DFT results

With r²SCAN ΔSCF on r²SCAN+rVV10 geometries, we obtain for a Cl atom (in Cl2P; bonded to P, and to Hf of the surface; one of 2 alike) of reacted PCl3 (split into Cl2P (on Hf and O) and Cl (on Hf)) on pristine monoclinic HfO2(-111) (adsorbed at an areal density of 0.76/nm²) (remark: its lab check passed, but had no case like this; other products may be lower) a Cl 2p3/2 binding energy (referenced to the vacuum level of the adsorbate-free surface, calibrated to one measured line) of 204.93 eV.